Calculated properties

OFR2 gives Y<sub>2</sub>NiN<sub>2</sub> (No. 139) a D(E) averaged from about 0.2 eV below to about 0.2 eV above E<sub>F</sub> of 0.223 states/eV per atom.

hybrid DFT (HSE06) gives Co3Ag2Ni3 (P3m1) a D(E) averaged from about 0.2 eV below to about 0.2 eV above E<sub>F</sub> of 0.307 states/eV per atom, a DOS spin polarization near E<sub>F</sub> of -24.48 % and a highest spin magnetic moment among all atomic sites of 2.241 μB.

WC gives Sc<sub>3</sub>MoSn<sub>2</sub>N<sub>2</sub> (No. 156) a D(E) averaged from about 0.2 eV below to about 0.2 eV above E<sub>F</sub> of 0.351 states/eV per atom.

DFT (PBEsol) predicts that ZrZnIn<sub>2</sub> (No. 123) has a D(E) averaged from about 0.2 eV below to about 0.2 eV above E<sub>F</sub> of 0.261 states/eV per atom, a Fermi velocity averaged over the Fermi surface of 8.387 10⁵ m/s, a Voigt–Reuss–Hill shear modulus of 56.12 GPa, a modulus of elasticity (Hill average) of 141.0 GPa, a stiffness matrix element C11 of 163.9 GPa and a stiffness matrix element C12 of 58.44 GPa.

hybrid DFT (HSE06) predicts that Sc<sub>3</sub>AlSi<sub>2</sub> (No. 71) (shear strain of +2.25% between the [100] and [010] directions) has a D(E) averaged from about 0.2 eV below to about 0.2 eV above E<sub>F</sub> of 0.448 states/eV per atom, an E(ε) − E(0) of 3.152 meV/atom and a τ of 2.401 GPa.

DFT (r2SCAN) gives AgCuO2 (C2/m) a D(E) averaged from about 0.2 eV below to about 0.2 eV above E<sub>F</sub> of 0.208 states/eV per atom and a Fermi velocity averaged over the Fermi surface of 1.876 10⁵ m/s.

HSE12+SOC predicts that SnSbTe3 (P21/m) has a D(E) averaged from about 0.2 eV below to about 0.2 eV above E<sub>F</sub> of 0.416 states/eV per atom.

hybrid DFT (HSE06) gives WNbCu3Al3 (P4mm) a D(E) averaged from about 0.2 eV below to about 0.2 eV above E<sub>F</sub> of 0.452 states/eV per atom.